We ran r2SCAN+U on Ba2Tb2Co4O11 in P2, #3 and found that its interband ε2 (0.5 eV) is 5.6, its interband ε2 (0.75 eV) is 3.3, its interband ε2 (1 eV) is 3.9, its interband ε2 (1.25 eV) is 4.6, its interband ε2 (1.5 eV) is 4.8 and its interband ε2 (2 eV) is 4.3.
When Y2Ni3RuGe4 in P-4m2 is calculated with r²SCAN, the nearest neighbours (Ni–Ge) is 2.34 Å, the nearest neighbours (Ru–Ge) is 2.43 Å and the nearest neighbours (Y–Ni) is 3.08 Å.
We ran r²SCAN on Li2AgBiF6 in R3, #146 and found that its electron density of states mass is 0.87 m_e, its effective density of conduction states at 300 K is 2e+19 per cm³, its distance to the next conduction band is 1.99 eV, its hole mass is 13 m_e, its hole density of states mass is 30 m_e and its effective density of valence states at 300 K is 4.1e+21 per cm³.
We ran r²SCAN on Zr6Ti12O in R-3m and found that its states at the Fermi level is 0.88 per eV per atom.
When Ti2SnN in P63/mmc, #194 is calculated with r²SCAN, the elastic constant (C11) is 229 GPa, the elastic constant (C12) is 78.8 GPa, the elastic constant (C13) is 94.9 GPa, the elastic constant (C33) is 279 GPa and the elastic constant (C44) is 87.2 GPa.
We ran r2SCAN+rVV10 on potassium hydrogen oxalate in P21/c, #14 and found that its elastic constant (C46) is 8.4 GPa.
We ran r²SCAN on YZnInS3 in Cmcm, #63 and found that its field gradient Vzz (In) is 1.28 ×10²¹ V/m², its field gradient's asymmetry (In) is 0.10, its quadrupole coupling size (In) is 24.0 MHz and its highest NQR line (In) is 3.99 MHz.
When Ho5Au2Bi in I4/mcm, #140 is calculated with r²SCAN, the states at the Fermi level per eV per atom of its element (Ho 5d) is 0.92, the states at the Fermi level per eV per atom of its element (Au 5d) is 0.075, the states at the Fermi level per eV per atom of its element (Bi 6s) is 0.015 and the states at the Fermi level per eV per atom of its element (Bi 6p) is 0.19.
When dysprosium nickel borocarbide in I4/mmm, #139 is calculated with r²SCAN, the wavelength (dip in reflectance) is 510 nm and the reflectance (dip in reflectance) is 48 %.
We ran r²SCAN on Sr3AgIn3 in C2/m, #12 and found that its electrons per atom (filled shells, Ag 4d) is 9.8, its band centre from the Fermi level (filled shells, Ag 4d) is -5.02 eV, its electrons per atom (filled shells, In 5s) is 1.5, its band centre from the Fermi level (filled shells, In 5s) is -5.16 eV, its electrons per atom (filled shells, In 5p) is 2.8 and its band centre from the Fermi level (filled shells, In 5p) is -1.47 eV.
When LaRhSi2 in P21/m, #11 is calculated with r²SCAN, the states at the Fermi level per eV per atom of its element (La 5d) is 0.80, the states at the Fermi level per eV per atom of its element (La 4f) is 0.11, the states at the Fermi level per eV per atom of its element (Rh 4d) is 0.78 and the states at the Fermi level per eV per atom of its element (Si 3p) is 0.37.
We ran r²SCAN on Pb3Cd3(BO3)4 in P63/m, #176 and found that its volume is 13.9 Å³ per atom.